| Formula | Space group | Case | Functional | Remark | Result |
|---|---|---|---|---|---|
| hexagonal AlInS3 | P63/mmc | neutral indium interstitial, 30-atom supercell, elemental reference states | PET-OMat-S (machine-learned potential) | - | formation energy 1.7 eV |
| tetragonal In5IrRh4 | P4/mmm | - | PBEsol | without LO-TO splitting | highest zone-center phonon 195 cm-1 |